DFT results

Task: estimate the transition-state theory on optB88-vdW//r2SCAN+rVV10 result for the reaction [C8H17O3P]H* + HfCp(NMe2)3 → [C8H17O3P]Hf(C5H5)(NMe2)2* + HNMe2 (HfCp(NMe2)3 = (cyclopentadienyl)tris(dimethylamido)hafnium) at a full inhibitor layer of octylphosphonic acid (bound by OctPO3H2 + OH* → PC8H17O3* + H* + H2O; 5.0 per nm²) on amorphous HfO2 with 6.7 OH per nm² (1.19 nm² cell, gas at 10 Pa) (remark: not checked against measurements; from a constrained structure, not a true saddle; one patch of a glass that a learned potential made; the final products' energy is unknown; the reference layer relaxed to a lower form; with estimated vibrations).
Answer: log10(r_net / s⁻¹) per site at 150 °C, competing reactions neglected -92.6, log10(r_net / s⁻¹) per site at 250 °C, competing reactions neglected -76.3 and log10(r_net / s⁻¹) per site at 350 °C, competing reactions neglected -65.2

Task: estimate the transition-state theory on optB88-vdW//r2SCAN+rVV10 result for dicarbonyl(cyclopentadienyl)(ethyl)ruthenium adsorbed on bare TiN(100) (1.16 nm² cell) (remark: not checked against measurements).
Answer: molecular desorption activation energy from the local Arrhenius slope at 250 °C 1.49 eV, log10 k_des (k_des in s⁻¹) for desorption of the intact molecule at 150 °C 1.7, log10 k_des (k_des in s⁻¹) for desorption of the intact molecule at 250 °C 5.1, log10 k_des (k_des in s⁻¹) for desorption of the intact molecule at 350 °C 7.4 and log10 k_des (k_des in s⁻¹) for desorption of the intact molecule at 450 °C 9.1